Calculated properties

Q: What does DFT (PBEsol) give for In3AsSb2 in I-4m2 (remark: without LO-TO splitting)?
A: The highest phonon wavenumber at q = 0 (without LO–TO splitting) is 194 cm⁻¹.

Task: estimate the DFT (PBEsol) result for Ti3C2V in P63/mmc, No. 194 (remark: without LO-TO splitting).
Answer: highest phonon wavenumber at q = 0 (without LO–TO splitting) 677 cm⁻¹

Task: estimate the r2SCAN meta-GGA result for ZrPd2Zn3 in P4mm, No. 99 (using the TiPd2Zn3 cell parameters) (remark: without LO-TO splitting).
Answer: highest phonon wavenumber at q = 0 (without LO–TO splitting) 231 cm⁻¹

Task: estimate the DFT (PBEsol) result for W2Mo2Al3Pt in Cmm2 (remark: without LO-TO splitting).
Answer: highest phonon wavenumber at q = 0 (without LO–TO splitting) 379 cm⁻¹

Q: What does Stillinger-Weber (force field) give for ordered Cd0.2Zn0.8Te in P3m1, No. 156 (remark: without LO-TO splitting)?
A: The highest phonon wavenumber at q = 0 (without LO–TO splitting) is 276 cm⁻¹.

Task: estimate the PET-OMat-S (machine-learned potential) result for Pd2B in P63/mmc, No. 194 (remark: without LO-TO splitting).
Answer: highest phonon wavenumber at q = 0 (without LO–TO splitting) 520 cm⁻¹

Task: estimate the r2SCAN meta-GGA result for Ga6SbAs5 in Cm (remark: without LO-TO splitting).
Answer: highest phonon wavenumber at q = 0 (without LO–TO splitting) 271 cm⁻¹

Q: What does DFT (PBEsol) give for TaSiP in P4/nmm, No. 129 (remark: without LO-TO splitting)?
A: The highest phonon wavenumber at q = 0 (without LO–TO splitting) is 474 cm⁻¹.